DFT results

We ran r2SCAN+rVV10 on GaMe3 adsorbed on Ge(100)-(2×1), with one Cl on each dimer atom (molecular adsorption, coverage 0.78 nm⁻²) (remark: at best metastable, as a reacted form is lower in r2SCAN+rVV10) and found that its surface deformation energy is 0.01 eV, its deformation energy of the adsorbate is 0.01 eV, its interaction energy of the deformed adsorbate and surface is -0.39 eV and its dispersion component of the adsorption energy from the nonlocal correlation functional is -0.24 eV.
When (di-sec-butylamino)silane adsorbed on α-cristobalite SiO2(101) with 4.9 single silanols per nm² (molecular adsorption, coverage 0.61 nm⁻²) is calculated with r2SCAN+rVV10, the surface deformation energy is 0.11 eV, the deformation energy of the adsorbate is 0.09 eV, the interaction energy of the deformed adsorbate and surface is -0.96 eV and the dispersion component of the adsorption energy from the nonlocal correlation functional is -0.43 eV.
When MgCp2 adsorbed on Si(100)-(2×1), with one Cl on each dimer atom (molecular adsorption, coverage 0.85 nm⁻²) is calculated with r2SCAN+rVV10, the surface deformation energy is 0.00 eV, the deformation energy of the adsorbate is 0.00 eV, the interaction energy of the deformed adsorbate and surface is -0.48 eV and the dispersion component of the adsorption energy from the nonlocal correlation functional is -0.35 eV.
When GaCl$_{3}$ on bare C-type (bixbyite) In$_{2}$O$_{3}$(111) (molecular adsorption, coverage 0.56 nm⁻²) is calculated with r2SCAN+rVV10, the surface deformation energy is 0.46 eV, the deformation energy of the adsorbate is 0.97 eV, the interaction energy of the deformed adsorbate and surface is -4.30 eV, the dispersion component of the adsorption energy from the nonlocal correlation functional is -0.39 eV, the change in zero-point vibrational energy on adsorption is 0.02 eV and the maximum harmonic frequency of the adsorbate is 441 cm⁻¹.
We ran r2SCAN+rVV10 on butanal adsorbed on hydroxylated monoclinic HfO2(-111), with 2.3 terminal OH and 2.3 bridging OH per nm² (molecular adsorption, coverage 0.76 nm⁻²) (remark: a bond of the surface opens) and found that its surface deformation energy is 1.50 eV, its deformation energy of the adsorbate is 1.70 eV, its interaction energy of the deformed adsorbate and surface is -4.75 eV and its dispersion component of the adsorption energy from the nonlocal correlation functional is -0.38 eV.
When HF adsorbed on AlN(10$\bar{1}$0) with one OH on each top Al and one H on each top N (molecular adsorption, coverage 1.08 nm⁻²) is calculated with r2SCAN+rVV10 (remark: the surface is metastable, as it has a lower form), the surface deformation energy is 0.26 eV, the deformation energy of the adsorbate is 0.23 eV, the interaction energy of the deformed adsorbate and surface is -1.29 eV, the dispersion component of the adsorption energy from the nonlocal correlation functional is -0.09 eV, the change in zero-point vibrational energy on adsorption is 0.07 eV and the maximum harmonic frequency of the adsorbate is 2261 cm⁻¹.
When Zn(acac)2/hydroxylated α-Al$_{2}$O$_{3}$(0001), bridging OH density 15.3 nm⁻² (molecular adsorption, coverage 0.73 nm⁻²) is calculated with r2SCAN+rVV10, the surface deformation energy is 0.25 eV, the deformation energy of the adsorbate is 0.90 eV, the interaction energy of the deformed adsorbate and surface is -3.14 eV and the dispersion component of the adsorption energy from the nonlocal correlation functional is -0.89 eV.
When Si(nPr)(OMe)3 adsorbed on β-Si3N4(0001) with 6.0 F and 6.0 NH per nm² (molecular adsorption, coverage 0.67 nm⁻²) is calculated with r2SCAN+rVV10, the surface deformation energy is 0.03 eV, the deformation energy of the adsorbate is 0.06 eV, the interaction energy of the deformed adsorbate and surface is -0.92 eV and the dispersion component of the adsorption energy from the nonlocal correlation functional is -0.50 eV.
When SiH$_{4}$ adsorbed on bare tetragonal SrTiO$_{3}$(001) with SrO termination (molecular adsorption, coverage 0.83 nm⁻²) is calculated with r2SCAN+rVV10 (remark: the real surface's reconstruction is left out), the surface deformation energy is 0.68 eV, the deformation energy of the adsorbate is 2.48 eV, the interaction energy of the deformed adsorbate and surface is -4.48 eV, the dispersion component of the adsorption energy from the nonlocal correlation functional is -0.17 eV, the change in zero-point vibrational energy on adsorption is 0.05 eV and the maximum harmonic frequency of the adsorbate is 2071 cm⁻¹.
When CH4 adsorbed on θ-TaN(0001), with a full layer of NH in the places of the next N (coverage 1.12 per nm², intact) is calculated with r2SCAN+rVV10 (remark: an idealized termination), the surface deformation energy is 0.00 eV, the deformation energy of the adsorbate is 0.00 eV, the interaction energy of the deformed adsorbate and surface is -0.15 eV, the dispersion component of the adsorption energy from the nonlocal correlation functional is -0.11 eV, the change in zero-point vibrational energy on adsorption is 0.03 eV and the maximum harmonic frequency of the adsorbate is 3143 cm⁻¹.
When MoOCl$_{4}$ on Ru(0001) with every fcc hollow filled by H (molecular adsorption, coverage 0.99 nm⁻²) is calculated with r2SCAN+rVV10, the surface deformation energy is 0.02 eV, the deformation energy of the adsorbate is 0.07 eV, the interaction energy of the deformed adsorbate and surface is -1.11 eV, the dispersion component of the adsorption energy from the nonlocal correlation functional is -0.56 eV, the change in zero-point vibrational energy on adsorption is 0.00 eV and the maximum harmonic frequency of the adsorbate is 1061 cm⁻¹.
We ran r2SCAN+rVV10 on adsorbed Br atom on the bare (111) surface of copper (at an adsorbate coverage of 1.14 per square nanometre) and found that its surface deformation energy is 0.06 eV, its interaction energy of the deformed adsorbate and surface is -3.38 eV, its dispersion component of the adsorption energy from the nonlocal correlation functional is -0.20 eV, its change in zero-point vibrational energy on adsorption is 0.02 eV and its maximum harmonic frequency of the adsorbate is 228 cm⁻¹.
When SiMe3(NHSiMe3) adsorbed on TiN(111), with a full layer of O in the places of the next N, and H on one O in three (molecular adsorption, coverage 0.62 nm⁻²) is calculated with r2SCAN+rVV10 (remark: an idealized termination), the surface deformation energy is 0.04 eV, the deformation energy of the adsorbate is 0.15 eV, the interaction energy of the deformed adsorbate and surface is -1.23 eV and the dispersion component of the adsorption energy from the nonlocal correlation functional is -0.60 eV.
We ran r2SCAN+rVV10 on hexafluoroacetylacetone (enol) adsorbed on bare W(110) (molecular adsorption, coverage 0.88 nm⁻²) and found that its surface deformation energy is 0.37 eV, its deformation energy of the adsorbate is 3.45 eV, its interaction energy of the deformed adsorbate and surface is -7.57 eV and its dispersion component of the adsorption energy from the nonlocal correlation functional is -0.87 eV.
We ran r2SCAN+rVV10 on MgCp2 adsorbed on Si0.5Ge0.5(100)-(2×1), with one H on each dimer atom (molecular adsorption, coverage 0.82 nm⁻²) (remark: one random arrangement of the alloy) and found that its surface deformation energy is 0.00 eV, its deformation energy of the adsorbate is 0.00 eV, its interaction energy of the deformed adsorbate and surface is -0.49 eV and its dispersion component of the adsorption energy from the nonlocal correlation functional is -0.39 eV.
When BH$_{3}$ on clean C54-TiSi$_{2}$(001) (molecular adsorption, coverage 0.64 nm⁻²) is calculated with r2SCAN+rVV10 (remark: the thin slab distorts; the surface is metastable, as it has a lower form; a bond of the surface opens), the surface deformation energy is 0.41 eV, the deformation energy of the adsorbate is 1.22 eV, the interaction energy of the deformed adsorbate and surface is -3.92 eV, the dispersion component of the adsorption energy from the nonlocal correlation functional is -0.11 eV, the change in zero-point vibrational energy on adsorption is 0.08 eV and the maximum harmonic frequency of the adsorbate is 2502 cm⁻¹.